Crystal  Symmetry  Functional  Remark  Formation energy per atom [eV/atom]
trigonal Mg2SrPAs  P3m1, trigonal  PBEsol  -  -0.97
cubic Cu7Pd  Fm-3m, cubic  HSE06  -  -0.08
Mg2Pt3Zn3  Amm2  vdW-DF2  doubtful: this method may have relaxed the cell to another structure than the given one  -0.64
hexagonal Cu6AuGe  P-6m2, hexagonal  r2SCAN  -  -0.01
La2CoGa  R3m  BEEF-vdW  doubtful: it relaxed to a cell whose proportions differ from the given one's by over 8%  -0.29
cubic RhCr3  Pm-3m, cubic  LDA  -  0.16
rhombohedral In2Pd  R-3m, rhombohedral  r2SCAN  -  -0.27
rhombohedral AlAgS2  R-3m, rhombohedral  HSE06  -  -0.86
Mg5AsP7  Cm  PET-OMat-S (machine-learned potential)  -  -0.38
MgZnO2  Pmmn  PBEsol  -  -2.11
CdScInO4  Imma  r2SCAN  -  -2.39
rhombohedral CdSiS3  R-3, rhombohedral  r²SCAN+D3(BJ)-ATM  doubtful: it includes the strain energy of another functional's geometry  -0.69
cubic CuIrScMg  F-43m, cubic  mBEEF  -  -0.52
orthorhombic Mo2GeSi3  Amm2, orthorhombic  HSE06  doubtful: it includes the strain energy of another functional's geometry  -0.44
rhombohedral Al2In5P7  R3m, rhombohedral  r2SCAN  -  -0.46
trigonal Zn8Se3Te5  P3m1, trigonal  PET-OMAD-S (machine-learned potential)  -  -0.48
HfRhNiSn  F-43m  r2SCAN  -  -0.62
rhombohedral BeHgCd2S4  R3m, rhombohedral  r2SCAN  -  -0.64
tetragonal SnPb2CaTe4  P4/mmm, tetragonal  mBEEF  -  -0.71
Pt6AuMn  Fm-3m  r2SCAN  not the ground state  -0.21
AgZn3InS5  P1  PBEsol  -  -0.66
tetragonal GaCuBe2Se4  I-42m, tetragonal  MACE-MPA-0+D3(BJ) (machine-learned potential)  -  -0.60
rhombohedral HgMg6Se3Te4  R3m, rhombohedral  AM05  -  -0.86
trigonal MgZn6Y2  P-3m1, trigonal  r²SCAN+SOC  doubtful: it includes the strain energy of another functional's geometry  -0.30